First-principles data

formula & symmetry & functional & result \\
\hline
Y3Ga5S12 & Ia-3d & DFT (r2SCAN) & mean Bader basin volume (Y) 14.7 Å³; mean Bader basin volume (Ga) 11.7 Å³; mean Bader basin volume (S) 26.4 Å³ \\
LuNiP & P63/mmc & DFT (r2SCAN) & volume 15.9 Å³ per atom \\
AgAu3Si & Amm2 & DFT (r2SCAN) & permittivity at 633 nm (ε1) -13; permittivity at 633 nm (ε2) 19 \\
C6H20N2O9Pt & P-1 & r2SCAN+rVV10 shifted to the HSE06 gap & refractive index at 589 nm (at 43° from b) 1.65; refractive index at 589 nm (at 47° from b) 1.67; refractive index at 589 nm (at 15° from c) 1.72 \\
Zr2NiAl & P-1 & DFT (r2SCAN) & mean Bader basin volume (Zr) 16.8 Å³; mean Bader basin volume (Ni) 20.6 Å³; mean Bader basin volume (Al) 17.3 Å³ \\
La6Zn2N & P21/c & DFT (r2SCAN) & quadrupole coupling size (N) 0.272 MHz; highest NQR line (N) 0.233 MHz \\
AuSi & Cmcm & DFT (r2SCAN) & states at the Fermi level 0.039 per eV per atom \\
HgFePuO6 & P-31c & hybrid DFT (HSE06) & calculated least direct gap 2.08 eV \\